Calculated properties

compound, symmetry, method, real part of the relative permittivity at 633 nm, imaginary part of the dielectric function at 633 nm
Sc2HfN2, R-3m, DFT (r2SCAN), -3.1, 12
CeSnOS2, P4/nmm, DFT (r2SCAN), 7.6, 2.5